Computed values

We ran r2SCAN+rVV10 on a self-trapped electron polaron in chalcopyrite silver gallium telluride (remark: no self-trapped carrier was found) and found that its trapping energy is 0.00 eV. We ran r2SCAN on a (130) slab of W₂MoCoB₃ (space group Cmcm) (terminated by 2 B, with W₂B beneath) and found that its tensile surface stress averaged over directions is 4.6 N/m.